According to N12, tantalum vanadium cobalt germanide (TaV3Co4Ge4) in Pm has an atomic volume of 12.7 Å³ per atom.